1. bcc Mo(100) with one adsorbed Ti atom per cell, 159 Å² surface cell: r2SCAN meta-GGA (remark: not checked against measurements; the bare face reconstructs in this cell) k∥-conserving fraction of electron reflection 0.68, R_inter (fraction of electrons reflected into another band) 0.40
2. Al-terminated θ-CuAl2(110) with 16.0 O atoms per nm², deposited at random and annealed, mean of 2 samples, cut with its top layer 1.35 Å above the next (Al) layer, termination variant 1, 163 Å² surface cell: r2SCAN meta-GGA (remark: not checked against measurements) k∥-conserving fraction of electron reflection 0.46, R_inter (fraction of electrons reflected into another band) 0.38